Calculated properties

VGaBr$_{4}$ (space group C2/m, no. 12) by r²SCAN+U+rVV10 → calculated band gap 0.3 eV
Na2NiO3 (space group Fddd) by DFT-HSE06 → calculated band gap 2.5 eV
Pt$_{8}$FeV$_{2}$ (space group C2/m, no. 12) by DFT-r2SCAN → calculated band gap 0.0 eV
InKSb (space group C2/m, no. 12) by r²SCAN+rVV10 → calculated band gap 0.4 eV
AlCa$_{3}$Sb$_{3}$ (space group Cmce, no. 64) by DFT-HSE06 → calculated band gap 0.9 eV; vs experimental value: AlCa3Sb3 (Pnma): band gap 0.65 eV
IrLaBa$_{2}$O$_{6}$ (space group P4$_{2}$/m, no. 84) by DFT-HSE06 → calculated band gap 1.6 eV
Ca5CuO6 (space group C2/m) by r²SCAN+U → calculated band gap 1.6 eV
PaMnNSe$_{2}$ (space group P4/nmm, no. 129) by DFT-HSE06 → calculated band gap 0.0 eV
BeLi$_{2}$B$_{2}$O$_{5}$ (space group C2/c, no. 15) by DFT-HSE06 → calculated band gap 7.5 eV
PuTlRbCl$_{6}$ (space group P$\bar{3}$1c, no. 163) by r²SCAN+rVV10 → calculated band gap 1.1 eV
AsCl$_{3}$ (butter of arsenic) (space group P2$_{1}$2$_{1}$2$_{1}$, no. 19) by DFT-HSE06 → calculated band gap 4.9 eV
Ba3Sc2O6 (space group I4/mmm) by GW (G₀W₀@r²SCAN) → calculated band gap 3.8 eV